Relaxed structures from a DFT study of interstitial Ni in InAlP2 (P-4m2)

They can include metastable forms and reference structures, such as a clean host or a free molecule. Learned potentials proposed many of the starting structures, and made any amorphous part.

A periodic cell (Al12In12NiP24, charge +2, atomic moments summing to 1.5 μB), relaxed in r2SCAN with forces of up to 0.31 eV/Å left:
49
Lattice="-4.0164 -8.0328 -5.6938 4.0164 -8.0328 5.6938 -8.0328 4.0164 5.6938" pbc="T T T"
Al -6.029 -6.062 -2.867
P -2.019 -12.064 -1.645
P -5.991 -8.05 -1.584
P -1.987 -8.073 -1.594
P -5.946 -4.029 -1.604
P -1.987 -4.034 -1.596
In -3.987 -8.043 -0.038
In -7.979 -4.04 -0.037
In -3.971 -4.023 0.044
P 0.022 -14.075 1.534
P -3.967 -10.056 1.488
P 0.028 -10.05 1.528
P -3.972 -6.054 1.512
P 0.018 -6.063 1.496
P -7.989 -6.043 1.5
P -7.976 -2.019 1.491
P -3.977 -1.999 1.526
P 0.016 -1.987 1.502
Ni 0.382 -12.056 2.501
Al -5.973 -10.053 2.765
Al -2.008 -10.029 2.824
Al -9.999 -6.032 2.764
Al -5.983 -6.042 2.782
Al -1.981 -6.042 2.815
Al -9.93 -2.071 2.8
Al -5.985 -2.023 2.802
Al -1.984 -2.013 2.819
P -5.935 -12.051 4.062
P -5.939 -8.052 4.066
P -1.95 -8.039 4.106
P 2.041 -8.022 4.099
P -5.949 -4.041 4.07
P -1.957 -4.029 4.083
P -5.979 -0.01 4.074
In -7.996 -8.049 5.464
In -7.958 -3.99 5.557
In -3.955 -4.019 5.635
In 0.031 -4.03 5.65
In -3.956 -8.041 5.65
In 0.044 -8.044 5.663
In -7.896 -0.005 5.686
In -3.979 -0.017 5.655
P -3.958 -6.031 7.183
P 0.042 -6.032 7.193
P -3.974 -2.023 7.189
Al -5.908 -5.991 8.491
Al -1.957 -6.033 8.485
Al -5.98 -2.03 8.455
In -3.929 -4.063 11.25

A periodic cell (Al12In12NiP24, charge +2, atomic moments summing to 1.5 μB), relaxed in r2SCAN with forces of up to 0.16 eV/Å left:
49
Lattice="-4.0164 -8.0328 -5.6938 4.0164 -8.0328 5.6938 -8.0328 4.0164 5.6938" pbc="T T T"
Al -2.081 -10.028 -2.788
Al -2.051 -6.02 -2.813
Al -6.029 -5.923 -2.827
P -6.093 -8.049 -1.568
P -2.054 -12.054 -1.522
P -2.1 -8.018 -1.514
P -6.073 -3.976 -1.52
P -2.022 -4.002 -1.548
In -0.048 -12.024 0.034
In -4.081 -11.933 -0.041
In -0.072 -8.025 0.032
In -8.079 -3.995 0.026
In -4.034 -4.004 -0.001
In -4.05 -7.983 0.094
In -0.074 -3.985 0.076
In -8.098 -8.015 0.209
P -4.071 -1.985 1.547
P -0.039 -14.039 1.579
P -4.09 -10.027 1.597
P -0.05 -10.025 1.578
P -8.102 -5.966 1.618
P -4.091 -5.972 1.593
P -0.046 -6.016 1.571
P -8.097 -1.996 1.572
P -0.044 -1.976 1.582
Al -6.087 -2.056 2.829
Al -2.066 -2.047 2.832
Al -6.087 -10.02 2.901
Al -2.049 -10.021 2.86
Al 1.963 -10.027 2.86
Al -6.086 -6.01 2.9
Al -2.063 -6.022 2.852
Al 1.944 -6.025 2.88
Ni -4.066 0.517 3.249
P -2.085 -8.019 4.138
P -6.065 -0.016 4.111
P -6.08 -12.02 4.189
P -6.085 -8.017 4.171
P 1.977 -8.03 4.152
P -6.101 -4.007 4.175
P -2.089 -4.025 4.157
In -0.056 -8.037 5.627
In -4.071 -8.034 5.709
In 3.953 -8.007 5.729
In -4.09 -4.015 5.704
P -4.074 -6.021 7.249
P -0.05 -6.028 7.241
P -4.072 -2.042 7.293
Al -2.104 -5.919 8.551

A periodic cell (Al12In12NiP24, charge +1, atomic moments summing to 0.8 μB), relaxed in r2SCAN with forces of up to 0.13 eV/Å left:
49
Lattice="-4.0164 -8.0328 -5.6938 4.0164 -8.0328 5.6938 -8.0328 4.0164 5.6938" pbc="T T T"
Al -6.012 -6.024 -2.863
P -1.962 -8.038 -1.575
P -6.036 -4.022 -1.586
P -1.988 -4.031 -1.567
P -2.02 -12.046 -1.545
P -6.006 -8.009 -1.548
In -4.016 -4.026 -0.071
In -3.974 -8.036 -0.026
In 0.013 -8.023 0.022
In -12.041 -4.013 0.002
In -8.033 -4.031 -0.021
In -3.979 -12.038 0.057
P 0.006 -14.057 1.546
P 0.015 -10.045 1.542
P -8.041 -6.037 1.522
P -4.007 -6.018 1.52
P 0.022 -6.017 1.541
P -8.049 -2.011 1.506
P -4.026 -2.023 1.52
P 0.012 -2.008 1.549
P -4.022 -10.018 1.554
Al -2.003 -10.051 2.827
Al -6.034 -6.059 2.794
Al -1.997 -6.069 2.806
Al -10.026 -6.034 2.839
Al -10.03 -2.014 2.826
Al -6.073 -1.966 2.81
Al -1.971 -1.935 2.839
Al 2.006 -10.056 2.85
Al -6.021 -10.041 2.858
Al 1.997 -6.025 2.875
Ni -3.886 -3.513 3.289
P -6.03 -12.052 4.13
P -2.022 -8.051 4.12
P 2.013 -8.051 4.145
P -6.038 -8.03 4.123
P -1.958 -4.071 4.117
P -6.014 -4.023 4.056
P -6.025 -0.003 4.133
In -8.031 -8.037 5.689
In -4.032 -8.039 5.661
In -0.016 -7.98 5.654
In -8.026 0.007 5.691
In -4.012 -0.009 5.671
In -4.07 -4.008 5.836
P -4.017 -6.061 7.25
P -0.009 -6.036 7.259
P -4.026 -1.969 7.281
Al -2.014 -6.026 8.551

A periodic cell (Al12In12NiP24, charge +2, atomic moments summing to 1.5 μB), relaxed in r2SCAN with forces of up to 0.27 eV/Å left:
49
Lattice="-4.0164 -8.0328 -5.6938 4.0164 -8.0328 5.6938 -8.0328 4.0164 5.6938" pbc="T T T"
Ni -3.598 -8.01 -3.199
Al -6.066 -5.993 -2.836
P -2.021 -12.058 -1.567
P -5.993 -8.02 -1.569
P -2.023 -8.02 -1.559
P -6.006 -3.998 -1.561
P -2.011 -3.981 -1.565
In -8.016 -8.029 -0.009
In -8.01 -3.998 -0.015
In -4.012 -4 -0.003
In -4.019 -8.014 0.066
P -4.007 -10.045 1.537
P -0.017 -10.049 1.525
P -8.005 -6.01 1.52
P -0.018 -5.976 1.529
P -8.005 -1.985 1.514
P -4.01 -1.989 1.529
P -0.012 -14.043 1.561
P -4.009 -5.989 1.551
P -0.017 -1.992 1.567
Al -6.018 -10.026 2.806
Al -2.017 -10.034 2.841
Al -9.958 -6.056 2.826
Al -6.014 -6.014 2.828
Al -2.018 -6.004 2.846
Al -6.008 -1.988 2.82
Al -9.949 -1.947 2.825
Al -2.051 -2.014 2.862
P -5.971 -12.036 4.09
P -5.985 -8.029 4.101
P -1.99 -8.021 4.107
P 1.959 -8.021 4.08
P -6.008 -4 4.099
P -2.012 -4.008 4.138
P -5.973 0.025 4.094
In -7.993 -7.98 5.591
In -7.981 -0.016 5.59
In -3.987 -8.005 5.662
In -0.009 -8.021 5.682
In -7.924 -3.994 5.711
In -4.015 -4.004 5.686
In -0.008 -4.003 5.683
P -4.011 -6.013 7.219
P 0.009 -6.013 7.213
P -4.013 -1.997 7.224
Al -6.016 -6.019 8.485
Al -1.995 -6.009 8.492
Al -6.022 -1.988 8.488
In -4.013 -4.006 11.18

A periodic cell (Al12In12NiP24, charge +2, atomic moments summing to 1.4 μB), relaxed in r2SCAN with forces of up to 0.23 eV/Å left:
49
Lattice="-4.0164 -8.0328 -5.6938 4.0164 -8.0328 5.6938 -8.0328 4.0164 5.6938" pbc="T T T"
Ni -3.485 -8.031 -3.261
Al -6.07 -6.019 -2.812
P -2.021 -12.073 -1.554
P -2.016 -3.998 -1.554
P -6.012 -8.037 -1.542
P -2.028 -8.034 -1.538
P -6.005 -4.015 -1.548
In -8.023 -8.045 0.009
In -8.01 -4.013 0
In -4.015 -4.019 0.013
In -4.034 -8.029 0.071
P -4.003 -10.057 1.55
P -0.015 -10.068 1.534
P -7.995 -6.024 1.533
P -0.014 -5.993 1.542
P -7.993 -1.996 1.525
P -4.003 -2.007 1.543
P -0.017 -14.071 1.581
P -4.004 -6.009 1.564
P -0.019 -2.002 1.588
Al -6.013 -10.04 2.816
Al -9.939 -6.072 2.84
Al -6.005 -6.03 2.843
Al -9.933 -1.96 2.835
Al -6 -2.001 2.837
Al -2.014 -10.051 2.853
Al -2.013 -6.021 2.858
Al -2.05 -2.022 2.887
P -5.962 -12.051 4.095
P -5.985 -8.047 4.116
P -1.985 -8.038 4.118
P 1.96 -8.039 4.093
P -6.006 -4.015 4.113
P -5.98 0.013 4.111
P -2.007 -4.025 4.151
In -7.992 -8.007 5.611
In -7.987 -0.026 5.609
In -3.981 -8.017 5.671
In -0.007 -8.04 5.697
In -7.926 -4.011 5.719
In -4.011 -4.019 5.699
In -0.007 -4.017 5.699
P -4.009 -6.027 7.232
P 0.013 -6.03 7.223
P -4.011 -2.013 7.24
Al -6.017 -6.037 8.495
Al -1.992 -6.027 8.501
Al -6.019 -2.005 8.5
In -4.006 -4.026 11.176

A periodic cell (Al12In12NiP24, charge +1, atomic moments summing to 0.9 μB), relaxed in r2SCAN with forces of up to 0.14 eV/Å left:
49
Lattice="-4.0164 -8.0328 -5.6938 4.0164 -8.0328 5.6938 -8.0328 4.0164 5.6938" pbc="T T T"
Ni -3.987 -8.025 -2.893
Al -6 -6.019 -2.855
P -1.99 -12.05 -1.559
P -5.963 -8.044 -1.551
P -1.981 -4.006 -1.556
P -1.994 -8.019 -1.545
P -5.976 -4.03 -1.549
In -3.988 -12.054 -0.004
In -7.991 -8.04 0.036
In -7.972 -4.019 0.008
In -3.977 -4.016 0.002
In -3.981 -8.032 0.084
P 0.034 -10.076 1.549
P -7.978 -2.01 1.546
P -3.988 -2.005 1.539
P 0.051 -14.068 1.567
P -3.972 -10.07 1.561
P -7.989 -6.018 1.559
P -3.984 -6.001 1.57
P 0.03 -5.981 1.554
P 0.02 -1.995 1.572
Al -5.981 -10.05 2.843
Al -9.992 -6.023 2.841
Al -9.968 -1.988 2.837
Al -5.982 -2.014 2.849
Al -2.009 -2.032 2.846
Al -1.969 -10.057 2.855
Al -5.992 -6.018 2.862
Al -1.978 -6.022 2.855
P -5.948 -12.059 4.136
P -5.958 -8.044 4.132
P -1.966 -8.04 4.129
P 2.018 -8.034 4.113
P -5.942 0.005 4.131
P -6.002 -4.013 4.153
P -1.979 -4.021 4.152
In -7.984 -8.022 5.624
In -7.978 -0.002 5.627
In -3.961 -8.036 5.693
In 0.03 -8.035 5.685
In -7.99 -4.009 5.722
In -3.986 -4.025 5.696
P -3.967 -6.031 7.241
P 0.045 -6.031 7.229
P -3.971 -2.023 7.251
Al -5.976 -6.032 8.518
Al -1.956 -6.027 8.525
Al -5.984 -2 8.525
In -3.978 -4.01 11.285

A periodic cell (Al24In24NiP48, charge +2, atomic moments summing to 1.5 μB), relaxed in r2SCAN:
97
Lattice="0 8.0328 11.3876 8.0328 -12.0491 0 8.0328 12.0491 0" pbc="T T T"
In 7.965 -8.037 0.015
In 4.011 -0.018 0.001
In 8.114 4.015 0.02
In 8.05 8.038 0
In 4.005 4.023 0.111
P 8.04 -10.045 1.539
P 8.033 -6.026 1.536
P 4.012 -2.019 1.55
P 8.022 -2.009 1.543
P 12.045 -2.002 1.543
P 8.021 2.003 1.54
P 12.049 2.011 1.535
P 8.03 6.025 1.542
P 12.05 6.014 1.545
P 8.038 10.041 1.545
P 4.014 1.981 1.563
P 4.015 6.064 1.568
Al 6.018 -6.023 2.839
Al 10.027 -6.028 2.847
Al 6.017 -2.012 2.843
Al 10.03 -2.013 2.82
Al 10.04 2.014 2.822
Al 14.053 2.01 2.824
Al 10.046 6.026 2.841
Al 6.025 10.036 2.821
Al 10.04 10.037 2.846
Al 2 2.009 2.856
Al 6.025 2.009 2.857
Al 6.03 6.024 2.851
P 6.023 -4.022 4.139
P 10.026 -4.007 4.135
P 2.007 -0.002 4.138
P 6.021 -0.003 4.137
P 10.003 -0.001 4.115
P 14.089 -0.003 4.119
P 2.01 4.022 4.142
P 6.021 4.023 4.14
P 10.025 4.006 4.132
P 14.073 4.005 4.128
P 6.039 8.045 4.139
P 10.04 8.026 4.141
In 12.045 0.009 5.563
In 12.051 4.055 5.624
In 4.014 7.985 5.631
In 8.038 -8.024 5.69
In 8.02 -4.027 5.691
In 4.014 -0.004 5.688
In 8.016 0.002 5.692
In 4.015 4.024 5.69
In 8.023 4.027 5.69
In 8.043 8.024 5.695
In 12.048 8.015 5.683
In 8.044 12.049 5.693
P 8.03 -6.028 7.241
P 8.01 -2.01 7.231
P 4.013 2.012 7.234
P 8.01 2.01 7.234
P 4.012 6.048 7.249
P 8.027 6.023 7.242
P 12.048 5.988 7.245
P 8.039 10.042 7.238
P 12.046 10.026 7.233
P 8.044 14.058 7.236
P 12.04 1.974 7.273
P 4.003 10.072 7.263
Al 9.981 -2.063 8.532
Al 6.008 -2.025 8.536
Al 6.007 2.02 8.537
Al 9.982 2.068 8.533
Al 1.996 6.023 8.537
Al 6.025 6.022 8.538
Al 10.03 6.023 8.533
Al 14.06 6.023 8.536
Al 6.06 9.982 8.531
Al 10.045 10.024 8.535
Al 6.067 14.122 8.531
Al 10.048 14.069 8.537
Ni 4.08 12.027 8.577
P 6.019 -0.003 9.809
P 10.065 0.005 9.812
P 2.011 4.02 9.831
P 6.018 4.019 9.832
P 10.033 4.03 9.846
P 2.003 8.021 9.843
P 6.021 8.021 9.846
P 10.039 8.024 9.829
P 14.053 8.024 9.831
P 10.055 12.046 9.806
P 6.021 12.056 9.834
P 14.063 4.029 9.851
In 4.015 4.01 11.386
In 8.015 4.022 11.385
In 12.046 4.032 11.381
In 8.039 8.026 11.382
In 12.045 8.035 11.377
In 16.053 8.026 11.383
In 12.052 12.052 11.379

A periodic cell (Al24In24NiP48), relaxed in r2SCAN:
97
Lattice="0 8.0328 11.3876 8.0328 -12.0491 0 8.0328 12.0491 0" pbc="T T T"
In 4.033 -4.021 0.003
In 8.033 -4.028 0.006
In 12.049 -4.012 0.005
In 4.002 0 0.016
In 12.038 0 0.014
In 4.032 4.022 0
In 8.033 4.024 0.005
In 12.05 4.014 0.004
P 8.031 -6.056 1.546
P 4.035 -2.018 1.548
P 8.04 -2.011 1.547
P 4.035 2.017 1.544
P 8.038 2.009 1.545
P 8.03 6.049 1.543
P 8.017 -10.031 1.579
P 12.046 -2.007 1.558
P 12.042 2.008 1.555
P 4.015 6.028 1.552
P 12.049 6.02 1.553
P 8.013 10.021 1.576
Ni 8.673 12.039 2.373
Al 6.024 -6.026 2.85
Al 10.038 -6.029 2.849
Al 6.036 -2.016 2.842
Al 10.039 -2.007 2.849
Al 2.038 2.015 2.844
Al 6.034 2.017 2.841
Al 10.036 2.009 2.848
Al 6.024 6.026 2.848
Al 10.037 6.031 2.847
Al 10.069 10.033 2.842
Al 14.043 2.017 2.854
Al 6.012 10.033 2.86
P 6.029 -4.017 4.146
P 10.046 -4.017 4.14
P 6.045 0.001 4.124
P 10.043 0.001 4.142
P 14.062 0.003 4.145
P 2.004 4.016 4.146
P 6.032 4.018 4.143
P 10.04 4.019 4.139
P 10.038 8.035 4.147
P 2.011 0.001 4.179
P 14.051 4.021 4.15
P 6.017 8.026 4.152
In 8.031 -8.031 5.692
In 8.039 -4.018 5.693
In 4.063 0.003 5.695
In 8.04 0.004 5.695
In 12.05 0.004 5.695
In 4.017 4.017 5.684
In 8.036 4.024 5.697
In 12.043 4.019 5.697
In 4.014 8.025 5.702
In 8.03 8.034 5.694
In 12.046 8.029 5.69
In 8.028 12.045 5.729
P 8.029 -6.025 7.245
P 8.03 -2.009 7.241
P 4.015 2.014 7.243
P 8.034 2.011 7.244
P 12.049 2.011 7.247
P 4.023 6.012 7.241
P 8.032 6.03 7.249
P 12.043 6.023 7.246
P 4.024 10.043 7.236
P 12.041 10.04 7.239
P 8.028 10.027 7.258
P 8.031 14.067 7.252
Al 6.018 -2.004 8.532
Al 10.047 -2.003 8.52
Al 6.025 2.007 8.539
Al 10.04 2.011 8.54
Al 2.014 6.02 8.523
Al 6.023 6.027 8.545
Al 10.037 6.025 8.545
Al 14.05 6.022 8.535
Al 6.019 10.038 8.548
Al 10.037 10.038 8.546
Al 6.022 14.062 8.544
Al 10.041 14.056 8.543
P 6.023 -0.002 9.833
P 10.067 -0.004 9.824
P 2.036 4.02 9.826
P 6.033 4.013 9.832
P 10.042 4.016 9.839
P 14.054 4.021 9.837
P 2.038 8.033 9.796
P 6.015 8.032 9.842
P 10.039 8.032 9.841
P 14.032 8.035 9.826
P 10.042 12.048 9.839
P 6.033 12.053 9.832
In 8.038 -4.02 11.281
In 8.055 -0.021 11.36
In 8.025 8.033 11.386
In 8.054 16.08 11.357

A periodic cell (Al24In24NiP48, charge +1, atomic moments summing to 0.8 μB), relaxed in r2SCAN:
97
Lattice="0 8.0328 11.3876 8.0328 -12.0491 0 8.0328 12.0491 0" pbc="T T T"
In 4.034 -4.025 -0.001
In 8.041 -4.032 0.004
In 12.046 -4.014 0.01
In 4.03 0.001 0.01
In 8.036 0.001 0.002
In 12.034 0.002 0.021
In 8.04 4.033 0.003
In 12.049 4.017 0.008
P 8.034 -6.066 1.544
P 4.043 -2.014 1.542
P 8.038 -2.017 1.548
P 4.042 2.016 1.544
P 8.039 2.017 1.546
P 8.034 6.062 1.546
P 8.016 -10.021 1.587
P 12.04 -2.008 1.558
P 12.041 2.012 1.558
P 4.019 6.022 1.551
P 12.051 6.025 1.551
P 8.014 10.027 1.585
Ni 8.561 12.049 2.456
Al 6.023 -6.035 2.845
Al 10.043 -6.032 2.842
Al 6.04 -2.017 2.849
Al 6.041 2.02 2.848
Al 2.057 2.059 2.83
Al 6.023 6.035 2.846
Al 10.043 6.031 2.845
Al 10.092 9.994 2.83
Al 10.034 -2.014 2.853
Al 10.034 2.014 2.854
Al 14.022 2.025 2.873
Al 5.988 10.029 2.873
P 6.031 -4.025 4.136
P 10.038 -4.027 4.139
P 6.036 0.002 4.128
P 10.04 -0.001 4.138
P 6.036 4.026 4.137
P 10.037 4.026 4.141
P 1.993 -0.001 4.18
P 14.071 0.003 4.153
P 2.019 4.023 4.161
P 14.052 4.023 4.16
P 6.024 8.028 4.156
P 10.046 8.028 4.157
In 8.035 -4.017 5.69
In 4.076 0.003 5.715
In 8.04 0.004 5.693
In 12.038 0.004 5.697
In -0.001 4.019 5.696
In 4.036 4.024 5.693
In 8.037 4.018 5.698
In 12.037 4.022 5.699
In 4.011 8.031 5.695
In 8.033 8.031 5.701
In 12.061 8.027 5.691
In 8.015 12.052 5.768
P 8.034 -6.023 7.244
P 8.034 -2.008 7.24
P 4.021 2.014 7.239
P 8.035 2.005 7.244
P 12.046 2.009 7.239
P 4.033 6.026 7.241
P 8.037 6.023 7.248
P 12.043 6.029 7.246
P 4.028 10.041 7.236
P 12.041 10.034 7.24
P 8.029 10.024 7.266
P 8.029 14.081 7.267
Al 6.022 -2.001 8.525
Al 10.051 -2.001 8.514
Al 6.029 2.011 8.538
Al 10.041 2.015 8.536
Al 2.021 6.016 8.514
Al 6.032 6.022 8.547
Al 10.039 6.025 8.548
Al 14.051 6.02 8.525
Al 6.011 14.062 8.544
Al 10.047 14.056 8.54
Al 6.019 10.041 8.555
Al 10.039 10.044 8.552
P 6.013 -0.004 9.825
P 10.068 -0.005 9.818
P 2.034 4.023 9.824
P 6.036 4.011 9.839
P 10.046 4.014 9.841
P 14.045 4.025 9.833
P 2.055 8.032 9.802
P 6.028 8.03 9.84
P 10.045 8.035 9.839
P 14.024 8.033 9.826
P 6.035 12.057 9.837
P 10.048 12.056 9.839
In 8.047 -4.005 11.248
In 8.047 0.009 11.317
In 8.044 16.059 11.324
In 4.032 12.06 11.384

A periodic cell (Al24In24NiP48), relaxed in r2SCAN with forces of up to 0.21 eV/Å left:
97
Lattice="0 8.0328 11.3876 8.0328 -12.0491 0 8.0328 12.0491 0" pbc="T T T"
In 12.05 -4.059 0.001
In 4.016 -4.011 0.002
In 8.033 -4.01 0
In 4.016 -0.009 0.005
In 8.039 -0.001 0.007
In 16.059 0 0.007
In 4.016 4.004 0.004
In 8.033 8.039 0
P 8.036 -10.029 1.537
P 8.03 -6.022 1.545
P 8.034 -2.009 1.549
P 12.044 -2.006 1.519
P 8.027 2.02 1.536
P 12.047 1.997 1.543
P 8.031 6.026 1.544
P 12.047 6.026 1.545
P 8.027 10.04 1.547
P 4.014 -2.009 1.562
P 4.014 1.996 1.558
P 4.015 6.008 1.563
Al 6.021 -6.016 2.841
Al 10.03 -6.033 2.85
Al 6.029 -2.005 2.849
Al 1.999 2.006 2.848
Al 6.027 2.006 2.847
Al 10.029 2.024 2.836
Al 14.064 2.025 2.837
Al 6.029 6.015 2.85
Al 10.037 6.033 2.841
Al 10.03 10.043 2.848
Al 10.031 -2.029 2.855
Al 6.028 10.017 2.854
Ni 12.059 -0.571 3.295
P 6.027 -4.014 4.142
P 10.035 -4.033 4.145
P 1.991 -0.001 4.147
P 6.044 0 4.147
P 10.026 0.022 4.115
P 14.082 0.023 4.115
P 2.008 4.012 4.143
P 6.025 4.011 4.144
P 10.04 4.029 4.134
P 14.059 4.029 4.134
P 6.03 8.015 4.146
P 10.039 8.036 4.142
In 8.032 -4.03 5.695
In 4.017 0.005 5.683
In 8.046 -0.015 5.723
In 4.016 4.019 5.696
In 8.035 4.01 5.689
In 12.049 4.029 5.675
In 4.016 8.036 5.683
In 8.034 8.02 5.695
In 12.049 8.037 5.691
In 8.024 12.034 5.726
In 8.031 16.06 5.689
In 12.053 -0.01 5.795
P 8.031 -6.037 7.245
P 4.015 2.007 7.241
P 8.033 2.008 7.247
P 12.047 2.034 7.246
P 4.015 6.027 7.242
P 8.03 6.012 7.245
P 12.047 6.026 7.239
P 12.048 10.046 7.238
P 8.029 14.059 7.247
P 8.04 -2.025 7.25
P 4.014 10.007 7.28
P 8.022 10.023 7.252
Al 6.022 -2.005 8.534
Al 6.019 2.011 8.539
Al 10.036 2.013 8.543
Al 2.007 6.022 8.541
Al 6.019 6.021 8.541
Al 10.038 6.025 8.536
Al 14.054 6.025 8.538
Al 10.037 10.044 8.533
Al 6.023 14.062 8.543
Al 10.04 14.061 8.539
Al 10.035 -2.02 8.56
Al 6.024 10.028 8.562
P 6.024 0.002 9.827
P 10.045 0.002 9.832
P 2.009 4.015 9.836
P 6.024 4.015 9.837
P 10.045 4.02 9.838
P 14.054 4.02 9.838
P 2.004 8.023 9.848
P 6.029 8.021 9.849
P 10.031 8.037 9.82
P 14.067 8.037 9.823
P 6.021 12.051 9.832
P 10.042 12.051 9.826
In 12.047 8.033 11.349
In 8.033 0.009 11.378
In 8.033 12.057 11.377
In 12.049 12.051 11.382

A periodic cell (Al12In12NiP24), relaxed in r2SCAN with forces of up to 0.26 eV/Å left:
49
Lattice="-4.0164 -8.0328 -5.6938 4.0164 -8.0328 5.6938 -8.0328 4.0164 5.6938" pbc="T T T"
Al -5.951 -6.023 -2.799
P -1.917 -12.049 -1.533
P -1.947 -8.052 -1.534
P -5.955 -8.033 -1.521
P -5.964 -4.022 -1.521
P -1.941 -4.039 -1.537
In -3.938 -12.111 -0.003
In -3.944 -8.071 0.032
In -7.962 -8.048 0.032
In -7.97 -4.032 0.032
In -3.949 -4.042 0.01
In -11.998 -4.002 0.054
P 0.064 -6.043 1.538
P 0.063 -14.045 1.588
P -3.948 -10.09 1.559
P 0.082 -10.067 1.564
P -7.961 -6.041 1.581
P -3.956 -6.044 1.557
P -3.948 -2.065 1.607
P -7.962 -2.023 1.581
P 0.061 -2.007 1.595
Al -1.938 -10.077 2.844
Al -5.941 -10.068 2.871
Al -5.949 -6.054 2.87
Al -9.965 -6.034 2.872
Al -1.975 -5.996 2.86
Al -9.971 -2.032 2.874
Al -5.968 -2.039 2.888
Al -1.937 -2.009 2.898
Ni 0.07 -7.202 3.474
P -1.939 -8.063 4.11
P -5.973 -12.064 4.184
P -5.919 -8.06 4.164
P 2.082 -8.054 4.153
P -5.946 -4.049 4.164
P -1.954 -4.011 4.173
P -5.958 -0.026 4.175
In -7.938 -8.041 5.702
In -3.906 -8.039 5.729
In -7.962 -4.044 5.698
In -3.951 -4.026 5.734
In -7.972 0.027 5.726
In 0.057 -8.072 5.856
P -3.945 -6.039 7.278
P 0.063 -6.02 7.327
P -3.934 -2.019 7.274
Al -5.955 -6.043 8.569
Al -1.952 -6.039 8.594
Al -5.932 -1.989 8.557

A periodic cell (Al24In24NiP48), relaxed in r2SCAN with forces of up to 0.16 eV/Å left:
97
Lattice="0 8.0328 11.3876 8.0328 -12.0491 0 8.0328 12.0491 0" pbc="T T T"
In 8.034 -12.039 -0.001
In 8.033 -8.035 0
In 8.032 8.076 0.007
P 4.015 -2.013 1.538
P 8.032 -2.02 1.541
P 12.047 -2.013 1.537
P 4.011 1.997 1.541
P 8.031 1.998 1.531
P 12.053 1.997 1.538
P 4.013 6.017 1.536
P 8.03 6.01 1.503
P 12.049 6.018 1.537
P 8.031 -10.035 1.558
P 8.032 -6.034 1.551
P 8.032 10.059 1.564
Al 6.017 -6.033 2.84
Al 10.043 -6.033 2.84
Al 6.022 -2.022 2.835
Al 10.039 -2.024 2.837
Al 2.01 2.013 2.847
Al 6.019 1.986 2.831
Al 10.042 1.981 2.829
Al 14.049 2.012 2.848
Al 5.999 6.058 2.841
Al 10.06 6.062 2.843
Al 6.01 10.059 2.846
Al 10.05 10.061 2.848
Ni 8.035 4.79 3.392
P 6.025 -4.026 4.132
P 10.039 -4.028 4.134
P 2.013 0.011 4.144
P 6.024 -0.018 4.13
P 10.043 -0.021 4.131
P 14.055 0.009 4.143
P 2.03 4.016 4.146
P 6.024 3.996 4.111
P 10.045 3.993 4.104
P 14.038 4.016 4.144
P 6.007 8.059 4.133
P 10.058 8.063 4.138
In 8.033 -8.041 5.678
In 8.032 -4.029 5.686
In 4.022 0.005 5.69
In 8.033 -0.022 5.671
In 12.046 0.006 5.691
In 4.042 4.034 5.711
In 12.026 4.033 5.71
In 4.009 8.042 5.689
In 8.031 8.009 5.657
In 12.057 8.043 5.69
In 8.033 12.04 5.692
In 8.039 4.006 5.819
P 8.034 -6.037 7.235
P 8.031 -2.019 7.235
P 4.017 2.011 7.244
P 12.044 2.011 7.245
P 4.022 6.037 7.249
P 12.041 6.037 7.248
P 4.009 10.044 7.237
P 8.03 10.022 7.225
P 12.054 10.045 7.238
P 8.032 14.055 7.236
P 8.031 1.967 7.255
P 8.032 6.055 7.282
Al 6.024 -2.013 8.535
Al 10.036 -2.013 8.534
Al 6.013 1.996 8.548
Al 10.046 1.997 8.55
Al 2.003 6.019 8.535
Al 14.058 6.019 8.531
Al 6.022 10.031 8.522
Al 10.037 10.031 8.521
Al 6.025 14.053 8.533
Al 10.036 14.052 8.535
Al 6.019 6.032 8.557
Al 10.042 6.035 8.558
P 6.024 -0.011 9.838
P 10.042 -0.012 9.838
P 2.005 4.011 9.833
P 6.026 4.011 9.829
P 10.042 4.013 9.829
P 14.062 4.012 9.83
P 2.003 8.028 9.829
P 6.021 8.038 9.837
P 10.045 8.04 9.84
P 14.066 8.027 9.827
P 6.015 12.038 9.812
P 10.051 12.035 9.812
In 8.032 12.032 11.343
In 4.015 4.009 11.381
In 8.033 4.005 11.384
In 12.052 4.009 11.38
In 4.011 8.029 11.379
In 8.032 8.022 11.38
In 12.057 8.029 11.378
In 4.024 12.038 11.383
In 12.041 12.039 11.383

A periodic cell (Al12In12NiP24, charge +2, net moment 2 μB), relaxed in HSE06 with forces of up to 0.10 eV/Å left:
49
Lattice="-4.0164 -8.0328 -5.6938 4.0164 -8.0328 5.6938 -8.0328 4.0164 5.6938" pbc="T T T"
Ni -3.904 -8.045 -2.799
Al -6.051 -5.949 -2.841
P -5.968 -8.016 -1.578
P -1.995 -12.061 -1.534
P -1.958 -8.012 -1.523
P -5.991 -3.984 -1.531
P -1.986 -3.978 -1.531
In -4.004 -12.032 0.003
In -7.982 -3.985 0.021
In -3.991 -3.996 0.013
In -8.04 -8.022 0.072
In -4.027 -8.012 0.145
P -3.998 -1.986 1.539
P 0.033 -14.078 1.584
P -3.977 -10.058 1.573
P 0.031 -10.065 1.567
P -7.967 -5.991 1.56
P -3.986 -5.973 1.582
P 0.029 -5.969 1.563
P -7.975 -1.986 1.557
P 0.025 -1.974 1.569
Al -9.961 -6.069 2.849
Al -9.952 -1.931 2.845
Al -5.983 -10.027 2.86
Al -1.974 -10.019 2.87
Al -5.984 -6.008 2.889
Al -1.978 -6.012 2.87
Al -5.982 -1.999 2.861
Al -2.041 -2.049 2.856
P -5.941 -12.036 4.138
P -1.972 -8.016 4.149
P 2.004 -8.018 4.122
P -5.942 0.027 4.137
P -5.961 -8.032 4.161
P -6.002 -3.996 4.163
P -1.988 -4.016 4.161
In -7.99 -7.977 5.635
In -7.976 -0.025 5.627
In -3.959 -8.011 5.709
In 0.022 -8.014 5.696
In -3.989 -4.016 5.707
In -7.937 -4.001 5.769
P -3.972 -6.013 7.248
P 0.023 -6.005 7.225
P -3.963 -2.012 7.247
Al -5.971 -6.012 8.529
Al -1.965 -6.001 8.531
Al -5.979 -1.994 8.529
In -3.98 -3.991 11.249
